Simulation summary

Within a dielectric-dependent hybrid with spin–orbit coupling, the BaZrO3/SrZr0.75Ge0.25O3 heterojunction, strained to LaInO3 (001) is found to have an Ev(BaZrO3) - Ev(SrZr0.75Ge0.25O3) of -0.133 eV, a computed energy gap of BaZrO3 of 5.27 eV and a computed energy gap of SrZr0.75Ge0.25O3 of 5.91 eV.
Within r2SCAN+rVV10, the TaN(10-11) [P-62m]/monoclinic ZrSe3(001) interface is found to have a minimum distance across the interface d_min of 2.59 angstrom and an interface dipole (ID) of -0.799 eV.
Fm-3m Al(111) on P6/mmm CoSn(20-21) was studied in r2SCAN+rVV10, where its work of separation equals 2.48 J/m2, its minimum distance across the interface d_min equals 2.38 angstrom and its contact potential difference V_CPD equals -0.577 eV.
Ba3La4O9 (R3) was studied in r2SCAN, where its strain ε of the best symmetry-retaining coincidence lattice with Si(111) equals 4.8 %, its MCIA on the silicon (111) substrate for mismatch up to 2% equals 244 Å², its misfit strain for the best simple symmetry-preserving match to Si(111) equals 4.8 % and its in-plane strain for the best simple epitaxial match to the silicon (111) substrate equals 4.8 %.